Calculated properties

Task: estimate the DFT-r2SCAN result for MoNiBe in Cmcm.
Answer: compression modulus 236 GPa

Q: What does DFT-r2SCAN give for Lu$_2$Mn$_3$Ru in P6$_3$/mmc?
A: The average volume per atom is 17.6 Å³/atom.

Q: What does DFT-r2SCAN give for Y$_3$Cu$_3$Sb$_4$ in I$\bar{4}$3d?
A: The mass per unit volume is 7.16 g/cc, the signed distance to the hull of all other phases (positive above) is 8 meV/atom and the atomisation energy per atom is 4.25 eV per atom.

Q: What does DFT-r2SCAN give for La$_2$GdAs$_2$ in R$\bar{3}$m?
A: The formation energy from the elements is -1.38 eV per atom.

Q: What does DFT-r2SCAN give for Tl$_4$(CO$_3$)F$_2$ in Cm?
A: The formation energy from the elements is -1.43 eV per atom.

Q: What does r²SCAN, of the electrons alone, at long wavelengths give for NaBeP in P4/nmm?
A: The refractive index (RI) is 2.580 and the Δn is 0.289.

Q: What does DFT-r2SCAN give for Gd$_4$W$_4$Os$_{11}$ in R$\bar{3}$m?
A: The magnetization M is 1.44 μB per atom.

In experiments on P (phase not stated), the cohesive energy is 79.2 kcal/mol (298 K). In experiments on P (white, I-43m), the density is 1.8 g/cm³ (298 K).
Task: estimate the r²SCAN+rVV10 result for bcc P.
Answer: mass per unit volume 3.62 g/cc, atomisation energy per atom 2.70 eV per atom and density of states at the Fermi level 0.446 per eV per atom

Task: estimate the DFT-PBE result for EuMg$_2$Pd in Cmcm.
Answer: mass per unit volume 5.31 g/cc, signed distance to the hull of all other phases (positive above) -19 meV/atom, atomisation energy per atom 2.66 eV per atom and density of states at the Fermi level 0.74 per eV per atom

Q: What does DFT-PBE give for KAlGeO$_4$ in Cc?
A: The magnetization M is 0.00 μB per atom.

Experiment gives Cu2FeSnS4 (I-42m) a density of 4.4 g/cm³ (stannite).
Task: estimate the DFT-PBE result for stannite Cu$_2$FeSnS$_4$.
Answer: mass per unit volume 4.45 g/cc, signed distance to the hull of all other phases (positive above) 49 meV/atom, atomisation energy per atom 3.77 eV per atom and density of states at the Fermi level 0.11 per eV per atom

Q: What does r²SCAN+rVV10 give for Li$_3$SbS$_3$ in R3c?
A: The formation energy from the elements is -1.09 eV per atom.